1. gallium aluminum indium phosphide GaAlInP3 (space group P3m1), (11-20)-oriented surface, d_slab = 7.9 Å: r²SCAN+D3(BJ)-ATM surface formation energy 0.93 J/m^2
2. hafnium zirconium niobium nitride HfZrNbN3 (space group Imm2), (0 1 0)-oriented surface, d_slab = 8.9 Å: PET-OMat-S (machine-learned potential) surface formation energy 1.18 J/m^2
3. tetragonal rutile vanadium dioxide, (1 0 0)-oriented surface, d_slab = 4.6 Å: MACE-MPA-0 (machine-learned potential) surface formation energy 0.83 J/m^2
4. WMo intermetallic (space group Cmmm), (1 0 0)-oriented surface, d_slab = 4.7 Å: PBEsol surface formation energy 4.13 J/m^2